β-Si3N4 (P63/m), Tc on Si's site, net spin 2 μB at charge -5 and 1 μB at charge -6 by r²SCAN (remark: an unsure charge correction; such values missed their lab check) → reorganization energy in charge state -5, from the optimized geometry of charge state -6 0.74 eV, Huang–Rhys factor S for relaxation in charge state -5 from the geometry of charge state -6 12, effective phonon energy at charge -5, -5/-6 configuration coordinate 50 meV, reorganization energy in charge state -6, from the optimized geometry of charge state -5 0.76 eV, Huang–Rhys factor S for relaxation in charge state -6 from the geometry of charge state -5 12, effective phonon energy at charge -6, -5/-6 configuration coordinate 51 meV
wurtzite ZnO (P63mc), As on Zn's site, net spin 0 μB at charge +3 and 1 μB at charge +2 by r²SCAN (remark: one charge is never the lowest (negative U); such values missed their lab check) → reorganization energy in charge state +3, from the optimized geometry of charge state +2 1.23 eV, Huang–Rhys factor S for relaxation in charge state +3 from the geometry of charge state +2 24, effective phonon energy at charge +3, +3/+2 configuration coordinate 49 meV, effective phonon energy at charge +2, +3/+2 configuration coordinate 28 meV
HfZrO4 (Pc), interstitial nitrogen (N_i), total spin moment of 1 μB in the 0 charge state and 0 μB in the -1 charge state by HISS (remark: such values missed their lab check) → reorganization energy in charge state 0, from the optimized geometry of charge state -1 1.95 eV, reorganization energy in charge state -1, from the optimized geometry of charge state 0 1.80 eV
alpha-quartz SiO2 (P3221), S on O's site next to Zr on Si's site, net spin 0 μB at charge 0 and 1 μB at charge -1 by r²SCAN (remark: such values missed their lab check) → reorganization energy in charge state 0, from the optimized geometry of charge state -1 1.26 eV, Huang–Rhys factor S for relaxation in charge state 0 from the geometry of charge state -1 55, effective phonon energy at charge 0, 0/-1 configuration coordinate 18 meV, effective phonon energy at charge -1, 0/-1 configuration coordinate 20 meV, free-to-bound emission linewidth at 0 K (hole capture in charge state -1) 0.56 eV
zinc-blende GaAs (F-43m), vacancy of As next to interstitial H, net spin 1 μB at charge +1 and 0 μB at charge 0 by HSE06 (remark: one charge is never the lowest (negative U); from an extrapolated curve; such values missed their lab check) → reorganization energy in charge state +1, from the optimized geometry of charge state 0 0.66 eV
bixbyite In2O3 (Ia-3), vacancy-magnesium pair (V_O–Mg_In), on In bonded to 6 O at 2.19 Å on average, magnetization 1 μB per cell at charge +2 and 0 μB per cell at charge +1, not the lowest-energy form at charge +1 by DD-r2SCAN (remark: from an extrapolated curve; such values missed their lab check) → reorganization energy in charge state +2, from the optimized geometry of charge state +1 1.03 eV, Huang–Rhys factor S for relaxation in charge state +2 from the geometry of charge state +1 32
3C-SiC (F-43m), Mn on Si's site, net spin 4 μB at charge -1 and 5 μB at charge -2 by r²SCAN (remark: one charge would lose its carrier to a band; such values missed their lab check) → reorganization energy in charge state -1, from the optimized geometry of charge state -2 0.28 eV, Huang–Rhys factor S for relaxation in charge state -1 from the geometry of charge state -2 4.2, effective phonon energy at charge -1, -1/-2 configuration coordinate 58 meV, reorganization energy in charge state -2, from the optimized geometry of charge state -1 0.28 eV, Huang–Rhys factor S for relaxation in charge state -2 from the geometry of charge state -1 4.1, effective phonon energy at charge -2, -1/-2 configuration coordinate 59 meV
wurtzite GaN (P63mc), vacancy-iron pair (V_Ga–Fe_Ga), total spin moment of 2 μB in the 0 charge state and 3 μB in the -1 charge state by r²SCAN (remark: the spin is unsure; may be a broken-symmetry spin state; such values missed their lab check) → reorganization energy in charge state 0, from the optimized geometry of charge state -1 0.36 eV, Huang–Rhys factor S for relaxation in charge state 0 from the geometry of charge state -1 8.6, effective phonon energy at charge 0, 0/-1 configuration coordinate 31 meV, reorganization energy in charge state -1, from the optimized geometry of charge state 0 0.35 eV, Huang–Rhys factor S for relaxation in charge state -1 from the geometry of charge state 0 7.5, effective phonon energy at charge -1, 0/-1 configuration coordinate 35 meV
monoclinic ZrO2, chlorine-on-oxygen substitution (Cl_O), on O bonded to 3 Zr at 2.09 Å on average, magnetization 0 μB per cell at charge +3 and 1 μB per cell at charge +2, not the lowest-energy form at charge +2 by r²SCAN (remark: it has rearranged away from the named sites; the same atoms are lower as another defect; one charge is never the lowest (negative U); one charge would lose its carrier to a band; such values missed their lab check) → reorganization energy in charge state +2, from the optimized geometry of charge state +3 3.23 eV
wurtzite AlN (P63mc), Ge on Al's site next to a vacancy of N, net spin 1 μB at charge +1 and 0 μB at charge 0 by HISS (remark: such values missed their lab check) → reorganization energy in charge state +1, from the optimized geometry of charge state 0 0.86 eV, Huang–Rhys factor S for relaxation in charge state +1 from the geometry of charge state 0 17, effective phonon energy at charge +1, +1/0 configuration coordinate 42 meV, reorganization energy in charge state 0, from the optimized geometry of charge state +1 0.89 eV, Huang–Rhys factor S for relaxation in charge state 0 from the geometry of charge state +1 17, effective phonon energy at charge 0, +1/0 configuration coordinate 46 meV
anatase TiO2 (I41/amd), nitrogen-on-oxygen substitution (N_O), overall spin moment 1 μB when the defect charge is +6, 0 μB when it is +5, metastable arrangement when it is +6 by HISS (remark: it has rearranged away from the named sites; one charge is never the lowest (negative U); an unsure charge correction; such values missed their lab check) → reorganization energy in charge state +6, from the optimized geometry of charge state +5 1.47 eV
C-type Y2O3, bismuth-on-yttrium substitution (Bi_Y), 6-fold O-coordinated Y site, mean distance 2.28 Å, total magnetic moment 0 μB for q = +2 and 1 μB for q = +1 by HSE06 (remark: one charge is never the lowest (negative U); such values missed their lab check) → reorganization energy in charge state +2, from the optimized geometry of charge state +1 1.28 eV, Huang–Rhys factor S for relaxation in charge state +2 from the geometry of charge state +1 21, effective phonon energy at charge +2, +2/+1 configuration coordinate 59 meV, reorganization energy in charge state +1, from the optimized geometry of charge state +2 1.39 eV, Huang–Rhys factor S for relaxation in charge state +1 from the geometry of charge state +2 24, effective phonon energy at charge +1, +2/+1 configuration coordinate 54 meV
cubic diamond (C), substitutional palladium (Pd_C), total spin moment of 0 μB in the +2 charge state and 1 μB in the +1 charge state by HSE06 (remark: such values missed their lab check) → reorganization energy in charge state +2, from the optimized geometry of charge state +1 0.26 eV, Huang–Rhys factor S for relaxation in charge state +2 from the geometry of charge state +1 7.3, effective phonon energy at charge +2, +2/+1 configuration coordinate 36 meV, reorganization energy in charge state +1, from the optimized geometry of charge state +2 0.27 eV, Huang–Rhys factor S for relaxation in charge state +1 from the geometry of charge state +2 7.4, effective phonon energy at charge +1, +2/+1 configuration coordinate 36 meV